Computed values

r2SCAN+rVV10 gives single Se atom on free-standing graphene, V6 pore, 6 rim C–H terminations (one H per rim atom) (at the maximum of the minimum-energy path through the sheet) a highest harmonic vibrational frequency of the guest (sheet fixed) of 237 cm⁻¹ and a 2nd highest harmonic vibrational frequency of the guest (sheet fixed) of 143 cm⁻¹. r2SCAN+rVV10 gives one O<sub>2</sub> molecule on unsupported graphene with a divacancy whose 4 dangling-bond sites are occupied by N in place of C (at the maximum of the minimum-energy path through the sheet) (remark: the gas bonds to the opening on its way, and may stay there; the molecule splits and forms again on the way; the molecule can also react with the sheet) a highest harmonic vibrational frequency of the guest (sheet fixed) of 753 cm⁻¹, a 2nd highest harmonic vibrational frequency of the guest (sheet fixed) of 408 cm⁻¹, a 3rd highest harmonic vibrational frequency of the guest (sheet fixed) of 348 cm⁻¹, an adsorbate harmonic frequency with the sheet frozen (4th highest mode) of 311 cm⁻¹ and a real wavenumber along the path with the sheet held still of 597 cm-1. r2SCAN+rVV10 gives one Ar atom on suspended 1H-WSe<sub>2</sub> monolayer with a closest-spaced top–bottom pair of Se vacancies (at the maximum of the minimum-energy path through the sheet) (remark: bonds of the sheet break open; new bonds form within the sheet) a highest harmonic vibrational frequency of the guest (sheet fixed) of 215 cm⁻¹ and a 2nd highest harmonic vibrational frequency of the guest (sheet fixed) of 192 cm⁻¹. r2SCAN+rVV10 predicts that one F atom on suspended 1H-WSe<sub>2</sub> monolayer with a closest-spaced top–bottom pair of Se vacancies (at its landing site) has a highest harmonic vibrational frequency of the guest (sheet fixed) of 381 cm⁻¹, a 2nd highest harmonic vibrational frequency of the guest (sheet fixed) of 313 cm⁻¹ and a 3rd highest harmonic vibrational frequency of the guest (sheet fixed) of 279 cm⁻¹. r2SCAN+rVV10 gives a defect-free freestanding 1H-WSe<sub>2</sub> monolayer with one Cl atom on it (at the maximum of the minimum-energy path through the sheet) (remark: bonds of the sheet break open; new bonds form within the sheet) a highest harmonic vibrational frequency of the guest (sheet fixed) of 332 cm⁻¹ and a 2nd highest harmonic vibrational frequency of the guest (sheet fixed) of 238 cm⁻¹.